First-principles data

When a complex of P at the C position and Mg at the Si position in 4H-SiC (4H polytype, charge -1, on the C site with 4 Si at 1.89 Å and the Si site with 4 C at 1.88 to 1.89 Å, atom: P with 3 Si at 2.12 to 2.13 Å and 1 Mg at 2.32 Å, part of the defect) is calculated with HSE06 ΔSCF on r2SCAN geometries (remark: such values missed their lab check, which had only other elements), the core-level P 2p binding-energy shift (relative to P on Si's site at charge +1) is -4.65 eV.
When Hf at the Ga position in GaP (charge +1, atom: P with 4 Ga at 2.36 Å, 4.5 Å from the defect) is calculated with PBEsol ΔSCF on r2SCAN geometries (remark: such values missed their lab check, which had only other elements; one k-point can split like atoms by about 0.3 eV), the core-level P 2p binding-energy shift (relative to the perfect crystal) is 0.26 eV.
When Hg at the In position in InP (charge -1, atom: P with 3 In at 2.53 Å and 1 Hg at 2.54 Å, 2.5 Å from the defect) is calculated with HSE06 ΔSCF on r2SCAN geometries (remark: such values missed their lab check, which had only other elements; one k-point can split like atoms by about 0.3 eV), the core-level P 2p binding-energy shift (relative to the perfect crystal) is -0.46 eV.
When P at the Si position in zircon-type ZrSiO4 (charge -1, atom: P with 3 O at 1.56 to 1.59 Å and 1 Si at 2.32 Å, part of the defect) is calculated with r2SCAN ΔSCF (remark: such values missed their lab check, which had only other elements), the core-level P 2p binding-energy shift (relative to P on Si's site at charge +1) is -2.66 eV, the initial-state part of the P 2p shift (relative to P on Si's site at charge +1) is -2.31 eV and the final-state (screening) part of the P 2p shift (relative to P on Si's site at charge +1) is -0.35 eV.